Computed values

compound	symmetry	case	method	remark	result	lab value
Hf₂S	P6₃/mmc, #194	neutral sulfur vacancy, 24-atom supercell, S-rich conditions	MACE-MPA-0 (machine-learned potential)	-	defect formation energy 4.12 eV	-
AgCuS	Cmcm	-	MACE-MPA-0 (machine-learned potential)	doubtful: it relaxed to a cell whose proportions differ from the given one's by over 8%	energy of formation -0.12 eV per atom	-
Ta₆CN₂	P312, #149	neutral nitrogen vacancy (site 1 of 2), 27-atom supercell, elemental reference states	DFT-PBEsol	-	defect formation energy 4.06 eV	-
Ti2Ni2GePt	Pmn21	-	DFT-PBEsol	-	energy of formation -0.58 eV per atom	-
InBNAs	P3m1	S substituting for N, 11.1% S	DFT-PBEsol	-	lattice constant a 3.471 Å; lattice constant c 5.864 Å; mean distance from the doped site to its nearest neighbour 1.931 Å; change in volume per atom 3.403 %	-
Co₂Ru(100) surface	C2/m, #12	t_film = 9.0 Å	DFT-r2SCAN	-	density of states within about 0.2 eV of the Fermi level 1.166 states/eV per atom; spin polarisation near the Fermi level -14.78 %; largest spin moment on one atom 2.022 μB	-
In3AlP3As	Pm	neutral In vacancy (site 1 of 3), 32-atom cell	DFT (LDA)	doubtful: the moment doesn't fit the electron count, so bands are partly filled on this k-mesh	net spin moment of the cell 1.164 μB; largest spin moment on one atom 0.540 μB	-
A-type Lu₂O₃(0001) surface	-	t_film = 11.4 Å	vdW-DF-C09	-	ionization potential 6.49 eV	-
ordered In₀.₅Ga₀.₅S	P6₃mc, #186	nanosheet, 3 monolayers	r2SCAN+D3(BJ)	-	hole mass (harmonic mean over directions) 4.556 m_e	-
NbTaK₂O₆	P4/mmm, #123	neutral potassium vacancy, supercell of 30 atoms	DFT-PBE	-	theoretical widest gap near the Fermi level 1.817 eV; theoretical gap between filled and empty levels 0.000 eV	undoped KTa0.5Nb0.5O3 (alloy): band gap 3.6 eV
GdInN2	R-3m	(11-20) surface, 3.5 Å film	DFT-r2SCAN	-	largest spin moment on one atom 6.770 μB	-
hcp Cs(0001) surface	-	t_film = 8.8 Å	DFT-PBEsol	-	work function 2.09 eV	Cs (Im-3m): work function 2.1 eV (photoelectric)
Fe2SSe	P4mm	sheet, 4 layers	DFT-PBEsol	doubtful	work function 4.81 eV	-
HCdOCl	P63mc	(11-20) surface, 3.7 Å film	HSE06@PBE	-	theoretical smallest direct gap 5.053 eV	-
CdHgZnS3	P3m1	(11-20) surface, 4.0 Å film	DFT-PBEsol	-	surface energy 0.28 J/m²	-
hexagonal YSi₂	-	neutral silicon vacancy, supercell of 24 atoms	DFT-PBE	-	density of states within about 0.4 eV of the Fermi level 0.455 states/eV per atom	-
Pb3ZrTi2O9	Pmm2	N substituting for O (site 1 of 6), 11.1% N	DFT-PBE	-	net spin moment of the cell 0.937 μB; largest spin moment on one atom 0.450 μB	-
tetragonal FeTe	P4/nmm, #129	neutral iron antisite on the tellurium site, supercell of 32 atoms	r2SCAN+rVV10	-	density of states within about 0.4 eV of the Fermi level 0.675 states/eV per atom; spin polarisation near the Fermi level -6.86 %; net spin moment of the cell 44.82 μB; largest spin moment on one atom 3.244 μB	-
PtSe₂	-	nanosheet	DFT-PBEsol	-	electron affinity 4.33 eV	-
MoSeTe	P6₃mc, #186	nanosheet, 1-layer slab	r2SCAN+rVV10	-	hole mass (harmonic mean over directions) 0.757 m_e	-
PtK₂C₂	P3̄m1, #164	-	DFT (LDA)	-	theoretical smallest direct gap 0.912 eV	-
CoNiP2	Pmma	-	PET-OMat-S (machine-learned potential)	-	energy of formation -0.46 eV per atom	-
Zn₂CdSSe₂	Cm, #8	-	DFT (LDA)	-	volume 22.4 Å³ per atom	-
ordered In₀.₅Al₀.₅Sb(112̄0) surface	P3m1, #156	t_film = 4.5 Å	DFT (LDA)	-	electron affinity 3.91 eV	-